DFT results

RPBE//rev-vdW-DF2 predicts that 1,3-cyclohexadiene adsorbed on Ru(0001) (1.59 nm² cell, chd: 1,3-cyclohexadiene) (remark: not checked against measurements; lies above a mixture of thinner and denser layers in rev-vdW-DF2) has an average adsorption energy per adsorbate at a coverage of 3.1 nm⁻² (negative if bound) of 0.18 eV. r2SCAN+rVV10//rev-vdW-DF2 gives the CH$_3$-covered Si-terminated HfSi(210) surface (cell axes b < c < a) (surface cell area 1.07 nm²) (remark: not checked against measurements; the surface itself rearranges; at best metastable in rev-vdW-DF2; a forced packing, past saturation) an average adsorption energy per adsorbate at a coverage of 12.2 nm⁻² (negative if bound) of -1.30 eV. rev-vdW-DF2 gives surface-bound PF$_3$ on the mixed Al/Rh-terminated (110) plane of RhAl (surface cell area 1.01 nm²) (remark: not checked against measurements) an average adsorption energy per adsorbate at a coverage of 1.0 nm⁻² (negative if bound) of -1.74 eV, an average adsorption energy per adsorbate at a coverage of 2.0 nm⁻² (negative if bound) of -1.74 eV, an average adsorption energy per adsorbate at a coverage of 3.0 nm⁻² (negative if bound) of -1.76 eV, an average adsorption energy per adsorbate at a coverage of 4.0 nm⁻² (negative if bound) of -1.77 eV, an average adsorption energy per adsorbate at a coverage of 4.9 nm⁻² (negative if bound) of -1.51 eV and an average adsorption energy per adsorbate at a coverage of 5.9 nm⁻² (negative if bound) of -1.20 eV. RPBE//rev-vdW-DF2 gives CH$_3$ on Ni(111) (surface cell area 0.85 nm²) (remark: not checked against measurements) an average adsorption energy per adsorbate at a coverage of 1.2 nm⁻² (negative if bound) of -1.50 eV, an average adsorption energy per adsorbate at a coverage of 3.5 nm⁻² (negative if bound) of -1.45 eV, an average adsorption energy per adsorbate at a coverage of 4.7 nm⁻² (negative if bound) of -1.42 eV, an average adsorption energy per adsorbate at a coverage of 5.9 nm⁻² (negative if bound) of -1.37 eV, an average adsorption energy per adsorbate at a coverage of 7.1 nm⁻² (negative if bound) of -1.30 eV and an average adsorption energy per adsorbate at a coverage of 8.3 nm⁻² (negative if bound) of -1.25 eV. optB88-vdW//rev-vdW-DF2 predicts that an adlayer of CO on Si/Ti-terminated C54-TiSi2(131) (axes a < b < c) (1.11 nm² cell) (remark: not checked against measurements) has an average adsorption energy per adsorbate at a coverage of 0.9 nm⁻² (negative if bound) of -1.81 eV, an average adsorption energy per adsorbate at a coverage of 3.6 nm⁻² (negative if bound) of -1.48 eV, an average adsorption energy per adsorbate at a coverage of 5.4 nm⁻² (negative if bound) of -1.37 eV, an average adsorption energy per adsorbate at a coverage of 7.2 nm⁻² (negative if bound) of -1.32 eV, an average adsorption energy per adsorbate at a coverage of 9.0 nm⁻² (negative if bound) of -1.23 eV and an average adsorption energy per adsorbate at a coverage of 10.9 nm⁻² (negative if bound) of -1.09 eV. RPBE//rev-vdW-DF2 predicts that surface-bound PF$_3$ on the mixed Al/Co-terminated (110) plane of CoAl (surface cell area 0.91 nm²) (remark: not checked against measurements; at best metastable in rev-vdW-DF2; a forced packing, past saturation) has an average adsorption energy per adsorbate at a coverage of 7.7 nm⁻² (negative if bound) of 0.84 eV. r2SCAN+rVV10//rev-vdW-DF2 gives AlCl on Cu(111) (surface cell area 0.9 nm²) (remark: not checked against measurements) an average adsorption energy per adsorbate at a coverage of 1.1 nm⁻² (negative if bound) of -2.64 eV, an average adsorption energy per adsorbate at a coverage of 6.7 nm⁻² (negative if bound) of -2.80 eV and an average adsorption energy per adsorbate at a coverage of 10.0 nm⁻² (negative if bound) of -2.70 eV. rev-vdW-DF2 predicts that surface-bound CH$_3$ on the mixed Si/Ti-terminated (0001) plane of Ti$_5$Si$_3$ (surface cell area 1.44 nm²) (remark: not checked against measurements; the surface itself rearranges) has an average adsorption energy per adsorbate at a coverage of 11.8 nm⁻² (negative if bound) of -1.53 eV. RPBE//rev-vdW-DF2 gives the C$_6$H$_6$-covered Si-terminated TiSi(210) surface (cell axes b < c < a) (surface cell area 1.95 nm²) (remark: not checked against measurements) an average adsorption energy per adsorbate at a coverage of 4.1 nm⁻² (negative if bound) of 0.33 eV. rev-vdW-DF2 gives C$_6$H$_6$ on W(110) (surface cell area 1.78 nm²) (remark: not checked against measurements; a forced packing, past saturation) an average adsorption energy per adsorbate at a coverage of 3.9 nm⁻² (negative if bound) of -1.05 eV. r2SCAN+rVV10//rev-vdW-DF2 predicts that CO* on Si-terminated IrSi(011) (axis setting b < a < c) (surface cell area 1.57 nm²) (remark: not checked against measurements; the surface itself rearranges; at best metastable in rev-vdW-DF2; a forced packing, past saturation) has an average adsorption energy per adsorbate at a coverage of 15.3 nm⁻² (negative if bound) of -0.48 eV. r2SCAN+rVV10//rev-vdW-DF2 predicts that an adlayer of NH3 on Al-terminated RuAl(100) (1.07 nm² cell) (remark: not checked against measurements) has an average adsorption energy per adsorbate at a coverage of 0.9 nm⁻² (negative if bound) of -1.00 eV and an average adsorption energy per adsorbate at a coverage of 3.7 nm⁻² (negative if bound) of -0.83 eV. optB88-vdW//rev-vdW-DF2 gives CH$_3$ on Rh(211) (surface cell area 1.07 nm²) (remark: the surface itself rearranges; at best metastable in rev-vdW-DF2) an average adsorption energy per adsorbate at a coverage of 14.1 nm⁻² (negative if bound) of -1.34 eV. RPBE//rev-vdW-DF2 gives the CH$_3$ adlayer on the Si-terminated Mo$_5$Si$_3$(110) surface (surface cell area 1.01 nm²) (remark: not checked against measurements; the surface itself rearranges; at best metastable in rev-vdW-DF2; a forced packing, past saturation) an average adsorption energy per adsorbate at a coverage of 13.9 nm⁻² (negative if bound) of -0.46 eV. RPBE//rev-vdW-DF2 predicts that an adlayer of CO on Al-terminated θ-CuAl2(001) (1.46 nm² cell) (remark: not checked against measurements; the surface itself rearranges; at best metastable in rev-vdW-DF2) has an average adsorption energy per adsorbate at a coverage of 11.6 nm⁻² (negative if bound) of -0.11 eV. optB88-vdW//rev-vdW-DF2 predicts that C$_6$H$_6$(ads) on tetragonal WSi$_2$(112), Si termination (surface cell area 1.66 nm²) (remark: not checked against measurements) has an average adsorption energy per adsorbate at a coverage of 0.6 nm⁻² (negative if bound) of -1.00 eV, an average adsorption energy per adsorbate at a coverage of 1.2 nm⁻² (negative if bound) of -0.98 eV, an average adsorption energy per adsorbate at a coverage of 1.8 nm⁻² (negative if bound) of -0.89 eV and an average adsorption energy per adsorbate at a coverage of 2.4 nm⁻² (negative if bound) of -0.83 eV.